First-principles data

crystal	symmetry	case	method	remark	result
CaPPd2Si	I4mm	on the lattice of CaPd2PAs	DFT-PBEsol	-	(ρλ)_c 10.77 10⁻¹⁶ Ω m²
CuGaW2	Pmmm	-	DFT-PBEsol	-	DOS within ~0.2 eV of E_F 0.513 states/eV per atom; orientationally averaged unscreened plasma frequency 6.143 eV; directionally averaged resistivity–mean free path product 8.883 10⁻¹⁶ Ω m²
zinc-blende beryllium selenide	-	+1% biaxial strain in the (001) plane, other dimensions held	HSE06+BSE	-	n_BSE(589 nm) 2.636
Pt2RhSc	P4/mmm	-1% uniaxial strain along [100]	PET-OMat-S (machine-learned potential)	without LO-TO splitting	maximum zone-center phonon frequency (no LO-TO splitting) 234 cm-1